hexagonal Ru in #194, freestanding 2.35-nm-thick (0001)-oriented thin film, number of atomic layers: 11, T: 300 K, transport axis: [11̄00] / PBEsol + non-self-consistent spin-orbit coupling on rescaled r2SCAN geometries (remark: not checked against measurements) / ballistic Landauer conductance per unit width at μ − E_F = -0.2 eV: 44.0 G₀/nm / ballistic Landauer conductance per unit width at μ − E_F = -0.1 eV: 43.7 G₀/nm / ballistic Landauer conductance per unit width at μ − E_F = +0.1 eV: 47.1 G₀/nm / ballistic Landauer conductance per unit width at μ − E_F = +0.2 eV: 47.7 G₀/nm
amorphous HfO2 with 6.7 OH per nm², reaction O-H* + Hf(MeCp)2Me(OMe) → O-Hf(MeCp)2Me* + MeOH (Hf(MeCp)2Me(OMe) = methoxo(methyl)bis(methylcyclopentadienyl)hafnium) at a full inhibitor layer of aniline (bound by aniline + OH* → C6H6N* + H2O; 4.2 per nm²), less one molecule per cell,, 1.19 nm² cell, gas at 10 Pa / transition-state theory on r2SCAN+rVV10 (remark: not checked against measurements; a surface atom is drawn up, over an unknown barrier; an unconfirmed saddle; one patch of a glass that a learned potential made; with estimated vibrations) / log10 of the net rate per site in s⁻¹ at 150 °C, for this reaction in the absence of competing ones: -20.3 / log10 of the net rate per site in s⁻¹ at 250 °C, for this reaction in the absence of competing ones: -17.2 / log10 of the net rate per site in s⁻¹ at 350 °C, for this reaction in the absence of competing ones: -15.1
Si(001)–SiO₂ interface model 2, Si atom (bonded to 2 O at 1.61 to 1.63 Å and 2 Si at 2.40 to 2.45 Å; 1.7 Å from the defect's centre; 1.3 Å into the Si from the interface) at a regular Si-Si bond with added S (charge 0; 1.6 Å into the Si from the interface) in a stack / PBEsol ΔSCF on HSE06 geometries (remark: atoms' shifts narrowly missed their lab check; one small model of the interface; the passivant doesn't stay bonded at the defect; the named bond stays whole, and another breaks; the frozen core made Si's shifts 12% too large in test molecules) / Si 2p core-level shift relative to the same atom in the defect-free structure: -0.01 eV / Si 2p ΔBE, initial-state part (with defect minus without, same atom): -0.01 eV / final-state term of ΔE_B(Si 2p) relative to the same atom in the defect-free model: 0.00 eV
BAs in F-43m, Se on As's site at the coherent twin boundary on (111), a rotation twin, charge +1, relative to its site in the bulk on the polar fault's lower-energy side / HSE06 on r2SCAN geometries (VASP) (remark: not checked against measurements; uncertain by about 0.005 eV from the potential step across the fault) / relative energy of the site with local hexagonal stacking 1.1 Å from the fault midplane on the cation-face side: 0.022 eV / E_site (cubic stacking, 1.7 Å from the fault midplane toward the anion face): 0.004 eV / E_site (cubic stacking, 4.5 Å from the fault midplane toward the anion face): -0.003 eV
gas-phase ion-pair formation e⁻ + LaCl2(NHMe) → LaCl2⁻ + NHMe⁺ (rearranged) + e⁻ / B2GP-PLYP-D3(BJ)//ωB97X-D3(BJ) (remark: not checked against measurements) / reaction threshold energy from thermochemistry at 0 K: 8.58 eV
amorphous oxide with a metal composition of In:Ga:Zn = 1:1:2, Zn atom (bonded to 4 O; 2.41 Å from the defect) at interstitial H (charge -1; as a hydroxyl; nearest metals Zn at 2.3 Å, Zn at 2.4 Å, In at 2.5 Å, Ga at 2.6 Å and Ga at 2.8 Å) / LAK on r2SCAN geometries (remark: such values missed their lab check; a learned potential made the glass; it may ionize in a larger cell; metals trap two of the electrons, and in HSE06 such forms are almost never as stable as charge +1) / ⁶⁷Zn quadrupole coupling constant (C_Q): 18.6 MHz
unsupported (001) slab of rutile TiO₂ (space group P42/mnm) containing 7 cation layers, clean surface / r2SCAN+rVV10 (remark: not checked against measurements) / diagonal component of the surface stress tensor along the 4.58 Å cell edge (tension positive): 1.36 N/m / surface stress ⊥ 4.58 Å cell edge (+ tensile, − compressive): 1.36 N/m / shear surface stress abs(f_12) (axis 1 along the 4.58 Å lattice vector): 3.10 N/m
polar Pca2_1 Hf₀.₅Zr₀.₅O₂(111) slab between the (0001) faces of two ruthenium electrodes shorted together, 6 cation planes thick, ordered alloy, hcp Ru strained to fit the film, abrupt single-domain model, polarization counted from cubic fluorite, with Nb in place of all the outermost cations and 1/2 O added for each outermost cation at its top interface, polarized toward the top interface / RPBE on r2SCAN+rVV10 geometries (remark: not checked against measurements; the film became distorted at an interface) / out-of-plane electric field in the film (negative when opposite to the polarization): -0.8 MV/cm
second transition state in the aqueous cleavage of the Ge-O bond of Ge(OH)3-OSi(OH)3 (a cluster model of SiGe's oxide) by H2O2 (keeping its O-O bond), 3 further explicit waters, etchant at 1 mol/L, associative path; at this point: H transfer / B3LYP-D4/C-PCM / Ge-O bond distance (bond to the leaving group): 1.979 Å / abs(ν_imag): 443 cm^-1
gaseous SiCl2(NMe2)2, name: dichlorobis(dimethylamino)silane / r2SCAN-D4//ωB97X-D3(BJ) (remark: not checked against measurements) / vertical ionisation energy (VIE): 8.15 eV / first adiabatic ionization energy: 7.55 eV
SrTiO₃ (perovskite, 4 f.u.) with Y-for-Ti substitution (×1) and interstitial H (×1), zero-stress geometry in P1, lowest-energy atomic arrangement found, axes chosen so that a_pc ≤ b_pc ≤ c_pc / GGA-PBEsol (remark: not checked against measurements; the cell is polar, so this may be a frozen ferroelectric's response; omits the quantum motion that keeps real SrTiO3 non-polar; includes local shifts around the defects) / polarization estimated from nominal ionic charges: 16.5 μC/cm²
AlF2 adsorbed on Al-terminated Al3Ti(110) / r2SCAN+rVV10//rev-vdW-DF2 (remark: the same calculation in rev-vdW-DF2 missed its lab check) / formation energy with Al(s), HF(g) and H₂(g) as reference states: -4.04 eV
amorphous InGaZnO₄ generated with a cooling rate of 270 K/ps, O atom (bonded to 1 In, 1 Ga and 1 Zn; 2.60 Å from the defect) at interstitial H (charge -1; as a hydroxyl; nearest metals Ga at 2.5 Å, Zn at 2.6 Å, Ga at 2.6 Å, In at 2.8 Å and Ga at 3.0 Å) / r²SCAN (remark: such values missed their lab check; a learned potential made the glass; metals trap two of the electrons, and in HSE06 such forms are almost never as stable as charge +1; includes a lasting rearrangement of the glass) / C_Q (e²qQ/h) of ¹⁷O: 5.03 MHz / quadrupole asymmetry parameter η: 0.73
dissociation of BH₂OCH(CH₂N(CH₃)₂)(CH₃)* into dmap* and BH₂* on the Ni(111) surface, dmap: 1-dimethylamino-2-propoxide / rev-vdW-DF2 (remark: not checked against measurements) / reaction energy for separately adsorbed reactants and products: 0.41 eV
a 3-atom Pt cluster on bare β-Si3N4(0001), unreacted with the surface / GGA-PBEsol (remark: the same calculation in r2SCAN+rVV10 missed its lab check; a much lower form may have been missed; the surface is metastable, as it has a lower form) / energy of the heaped or upright form less the flat-lying form: 3.54 eV
Ge(110), with one H on each top Ge atom, surface Ge atom (bonded to H and 3 Ge; level with the surface's top heavy atom; one of 12 alike) / PBEsol ΔSCF on r2SCAN+rVV10 geometries (remark: a 3p hole stands in for the 3d one) / germanium 3d5/2 ionisation energy referred to the vacuum level and calibrated against one measured line: 33.92 eV / Ge 3d5/2 binding energy shift relative to the substrate peak: 0.20 eV